DFT results

At the r2SCAN level, Li2Mg2TlGaO6 (C2) (+1.5% biaxial strain in the (001) plane, other dimensions held) shows an elastic strain energy of 4.448 meV/atom and an average in-plane stress (σ<sub>xx</sub> + σ<sub>yy</sub>)/2 (tensile > 0) of 4.637 GPa.